- rhombohedral Nb2IrCo3 (R-3m), keeping the Zr2IrCo3 lattice: HISS density of states within about 0.2 eV of the Fermi level 0.373 states/eV per atom, spin polarisation near the Fermi level 14.25 %, largest spin moment on one atom 2.086 μB
- orthorhombic NbMo2C (Cmcm): HSE12s density of states within about 0.2 eV of the Fermi level 0.476 states/eV per atom
- orthorhombic silver aluminum telluride (AgAlTe2) (Pmn2_1), under biaxial strain of +1.6% in the (100) plane: rev-vdW-DF2 density of states within about 0.2 eV of the Fermi level 0.034 states/eV per atom, energy relative to the unstrained cell 3.291 meV/atom, mean in-plane stress, positive in tension 1.024 GPa
- tetragonal PdAuZn (I4mm): SOGGA11 density of states within about 0.2 eV of the Fermi level 0.277 states/eV per atom, mean Fermi velocity 9.409 10⁵ m/s
- ScMn5 (F-43m): LDA (remark: not the ground state) density of states within about 0.2 eV of the Fermi level 1.556 states/eV per atom, largest spin moment on one atom 0.001 μB
- tetragonal Hf2GaBi3 (P-4m2): r²SCAN+rVV10 density of states within about 0.2 eV of the Fermi level 0.418 states/eV per atom
- tetragonal SrCa3Li2 (P4mm), keeping the SrCa3Zn2 lattice: PBEsol+SOC density of states within about 0.2 eV of the Fermi level 1.026 states/eV per atom
- ScZn2 (P-3m1): vdW-DF3-opt2 density of states within about 0.2 eV of the Fermi level 0.577 states/eV per atom
- stannite copper manganese tin selenide (I-42m): GGA-PBEsol density of states within about 0.2 eV of the Fermi level 0.216 states/eV per atom, spin polarisation near the Fermi level 8.40 %, largest spin moment on one atom 4.011 μB
- AgCuS (P63/mmc): vdW-DF2 density of states within about 0.2 eV of the Fermi level 0.097 states/eV per atom
- rhombohedral Y3C2 (R-3m): r²SCAN+rVV10 density of states within about 0.2 eV of the Fermi level 0.272 states/eV per atom
- rhombohedral Zr3N2 (R-3m), at a pressure of 4.5 GPa: SCAN+rVV10 (remark: doubtful: the average over energy may be far from the value at the Fermi level itself, and can even change the other way) density of states within about 0.2 eV of the Fermi level 0.436 states/eV per atom
- tetragonal silicon carbide (SiC) (P-4m2): HSE density of states within about 0.2 eV of the Fermi level 0.194 states/eV per atom
- orthorhombic Y2CoRu3P4 (C222), under biaxial strain of +2% in the (001) plane: r²SCAN density of states within about 0.2 eV of the Fermi level 0.502 states/eV per atom, energy relative to the unstrained cell 12.62 meV/atom, mean in-plane stress, positive in tension 6.301 GPa
- Mo4AuC2As (P-6m2): SCAN density of states within about 0.2 eV of the Fermi level 0.580 states/eV per atom
- trigonal Hf2TiS2Se4 (P3m1), under biaxial strain of -1.5% in the (0001) plane: GGA-PBEsol density of states within about 0.2 eV of the Fermi level 0.160 states/eV per atom
- orthorhombic W2Mo (Fmmm): r²SCAN+SOC density of states within about 0.2 eV of the Fermi level 0.428 states/eV per atom, mean Fermi velocity 7.645 10⁵ m/s
- rhombohedral CSi7 (R3): GFN1-xTB (tight binding) (remark: doubtful: the cells may differ in a second way, such as a distortion that only some of them made, so their differences needn't come from the stated change) density of states within about 0.2 eV of the Fermi level 0.243 states/eV per atom
- FeRh3Al2 (P4/mmm), -1.5% uniaxial strain along [100]: HSE density of states within about 0.2 eV of the Fermi level 0.197 states/eV per atom, spin polarisation near the Fermi level -17.10 %, largest spin moment on one atom 3.673 μB, energy relative to the unstrained cell -1.875 meV/atom, uniaxial stress, positive in tension -3.027 GPa
- hexagonal Mo4GaC2As (P-6m2), keeping the V4GaC2As lattice: r²SCAN density of states within about 0.2 eV of the Fermi level 0.522 states/eV per atom
- tetragonal Nb5Fe (P4/mmm), under biaxial strain of +1.6% in the (001) plane: LDA density of states within about 0.2 eV of the Fermi level 0.958 states/eV per atom, spin polarisation near the Fermi level 0.83 %, largest spin moment on one atom 0.676 μB, energy relative to the unstrained cell 7.855 meV/atom, mean in-plane stress, positive in tension 4.803 GPa
- tetragonal TiVCo2Bi2 (P-4m2): LDA density of states within about 0.2 eV of the Fermi level 0.817 states/eV per atom, spin polarisation near the Fermi level 90.78 %, largest spin moment on one atom 1.105 μB
- tetragonal NbTi2InB (P4/mmm): HSE density of states within about 0.2 eV of the Fermi level 0.528 states/eV per atom, shear modulus (Hill average) 91.26 GPa, Young's modulus (Hill average) 228.5 GPa, elastic constant C11 309.3 GPa, elastic constant C12 61.06 GPa, elastic constant C13 77.12 GPa
- orthorhombic Cu5Al (Cmmm), keeping the Ni5Al lattice: r²SCAN density of states within about 0.2 eV of the Fermi level 0.272 states/eV per atom